First-principles data

Within r2SCAN meta-GGA, a neutral hydrogen interstitial in Al3GaLa2Pt4 (No. 115) (40-atom cell, from the pure elements) is found to have a formation energy of 0.03 eV.
Within HSE06 hybrid DFT, Ca substituting for Ti in Ti3Pt (Pm-3n) (1 in 24) is found to have a density of states within about 0.4 eV of the Fermi level of 0.787 states/eV per atom.
Within HSE06 hybrid DFT, Ga2ScAlO6 (R3) is found to have a computed band gap of 5.58 eV.
Within HSE06 hybrid DFT, a neutral germanium-site vacancy in GeLaNNi2 (No. 15) (30-atom cell, from the pure elements) (remark: doubtful: it includes the strain energy of another functional's geometry) is found to have a formation energy of 2.39 eV.